First-principles data

fluorinated wurtzite ZnO(10-10), with 11.9 F per nm², surface Zn atom (bonded to 2 O and 2 F, and to Cl of the adsorbate; 2.7 Å below the adsorbate-free surface's top heavy atom) beside reacted MoO2Cl2 (split into ClMoO2 (on F, O and Zn) and Cl (on Zn)), coverage 0.75 per nm² by PBEsol ΔSCF on r2SCAN+rVV10 geometries (remark: its lab check passed, but had no case like this; the surface is metastable, as it has a lower form; other products may be lower) → Zn 2p3/2 binding energy shift relative to the substrate peak 0.66 eV
bare amorphous InGaZnO4, surface Zn atom (bonded to 3 O, and to O of the adsorbate; 1.5 Å below the adsorbate-free surface's top heavy atom) beside intact adsorbed CO2, coverage 0.86 per nm² by r2SCAN ΔSCF on r2SCAN+rVV10 geometries (remark: its lab check passed, but had no case like this; one small patch, and a learned potential made the glass; a bond of the surface opens) → Zn 2p3/2 binding energy shift relative to the substrate peak 0.32 eV, initial-state contribution to the substrate-referenced zinc 2p3/2 binding-energy shift 0.00 eV, relaxation contribution to the Zn 2p3/2 chemical shift with respect to the substrate peak 0.32 eV